DFT results

* TiCo$_6$Ge$_6$ (P6/mmm, No. 191), +2% biaxial strain in the (11-20) plane: TPSS near-Fermi-level density of states (DOS, window half-width ≈ 0.4 eV) 0.790 states/eV per atom
* Li2FeMn3O8 (R3m): PBEsol (remark: doubtful) near-Fermi-level density of states (DOS, window half-width ≈ 0.4 eV) 0.314 states/eV per atom, DOS spin polarization near E$_F$ 11.20 %
* Pt$_2$GeSi (P2$_1$/c, No. 14), on the lattice of Ni2GeSi: WC near-Fermi-level density of states (DOS, window half-width ≈ 0.4 eV) 0.221 states/eV per atom
* CuPb4Se4S4 (R3m), +1.2% biaxial strain in the (0001) plane: PBE near-Fermi-level density of states (DOS, window half-width ≈ 0.4 eV) 0.557 states/eV per atom, E$_{strain}$ 1.319 meV per atom, average in-plane stress (σ$_{xx}$ + σ$_{yy}$)/2 (tensile > 0) 0.689 GPa
* HfTi2N3 (C2/m), -3% biaxial strain in the (001) plane: PBEsol near-Fermi-level density of states (DOS, window half-width ≈ 0.4 eV) 0.360 states/eV per atom, E$_{strain}$ 34.22 meV per atom, average in-plane stress (σ$_{xx}$ + σ$_{yy}$)/2 (tensile > 0) -18.82 GPa
* Zr$_{12}$MnCoTe$_4$ (P$\bar{6}$2m, No. 189), +1% biaxial strain in the (0001) plane: LDA near-Fermi-level density of states (DOS, window half-width ≈ 0.4 eV) 0.801 states/eV per atom, E$_{strain}$ 2.805 meV per atom, average in-plane stress (σ$_{xx}$ + σ$_{yy}$)/2 (tensile > 0) 2.341 GPa
* Ta$_2$Zr$_4$CN$_5$ (P3m1, No. 156), on the lattice of Ta2Mo4CN5: PBEsol near-Fermi-level density of states (DOS, window half-width ≈ 0.4 eV) 0.436 states/eV per atom
* CuO (P63/mmc), at 2 GPa: PBE+D3(BJ) (remark: doubtful) near-Fermi-level density of states (DOS, window half-width ≈ 0.4 eV) 0.942 states/eV per atom
* HgInSnO$_4$ (Pmc2$_1$, No. 26): PBEsol near-Fermi-level density of states (DOS, window half-width ≈ 0.4 eV) 0.138 states/eV per atom
* HfZrMo2O8 (C222): AM05 near-Fermi-level density of states (DOS, window half-width ≈ 0.4 eV) 0.379 states/eV per atom, DOS spin polarization near E$_F$ 66.59 %, largest local spin magnetic moment μ$_{spin}$ 1.374 μB
* Hf$_8$C$_3$N$_3$ (C2/m, No. 12): LDA (VWN) near-Fermi-level density of states (DOS, window half-width ≈ 0.4 eV) 0.448 states/eV per atom
* VO2 (I4/mmm), spins alternating (001) planes: PBE near-Fermi-level density of states (DOS, window half-width ≈ 0.4 eV) 0.661 states/eV per atom, largest local spin magnetic moment μ$_{spin}$ 0.427 μB, ΔE with respect to the FM-initialized state 72.39 meV per V atom
* Nb$_6$WC$_2$P$_5$ (P3m1, No. 156): PBE near-Fermi-level density of states (DOS, window half-width ≈ 0.4 eV) 0.371 states/eV per atom
* Co$_2$Al$_{13}$Cd (Amm2, No. 38): rSCAN near-Fermi-level density of states (DOS, window half-width ≈ 0.4 eV) 0.386 states/eV per atom
* Lu$_2$Bi$_2$AsCl (P3m1, No. 156): r²SCAN+D3(BJ) near-Fermi-level density of states (DOS, window half-width ≈ 0.4 eV) 0.601 states/eV per atom
* Cd$_2$SbBr (P3m1, No. 156), at 8 GPa: r²SCAN+rVV10 near-Fermi-level density of states (DOS, window half-width ≈ 0.4 eV) 0.199 states/eV per atom
* C14 Be$_2$Cr, -2.4% biaxial strain in the (10-10) plane, other dimensions held: RPBE (remark: doubtful) near-Fermi-level density of states (DOS, window half-width ≈ 0.4 eV) 0.362 states/eV per atom
* HfMoCo$_2$Si$_2$ (Pmc2$_1$, No. 26): PBE near-Fermi-level density of states (DOS, window half-width ≈ 0.4 eV) 0.581 states/eV per atom
* Ru$_3$Ni$_5$Ge$_2$Si$_2$ (P3m1, No. 156), -0.8% biaxial strain in the (0001) plane: r2SCAN near-Fermi-level density of states (DOS, window half-width ≈ 0.4 eV) 0.590 states/eV per atom
* Cu$_3$Se$_2$Te (P3m1, No. 156), +2% biaxial strain in the (0001) plane: PBEsol near-Fermi-level density of states (DOS, window half-width ≈ 0.4 eV) 0.351 states/eV per atom, E$_{strain}$ 6.384 meV per atom, average in-plane stress (σ$_{xx}$ + σ$_{yy}$)/2 (tensile > 0) 2.560 GPa
* V$_2$WMoS$_8$ (Pmm2, No. 25), +1.5% biaxial strain in the (010) plane: LDA (remark: doubtful) near-Fermi-level density of states (DOS, window half-width ≈ 0.4 eV) 0.456 states/eV per atom
* Sb$_4$Ga$_3$AlN$_8$ (P3m1, No. 156): LDA near-Fermi-level density of states (DOS, window half-width ≈ 0.4 eV) 0.261 states/eV per atom
* TiV$_2$NbO$_8$ (Cmm2, No. 35): PBE near-Fermi-level density of states (DOS, window half-width ≈ 0.4 eV) 0.360 states/eV per atom, DOS spin polarization near E$_F$ 90.94 %, largest local spin magnetic moment μ$_{spin}$ 1.391 μB
* Fe$_6$Co$_6$PtNi (P4mm, No. 99), at 8 GPa: PBE near-Fermi-level density of states (DOS, window half-width ≈ 0.4 eV) 0.856 states/eV per atom, DOS spin polarization near E$_F$ -58.09 %, largest local spin magnetic moment μ$_{spin}$ 2.748 μB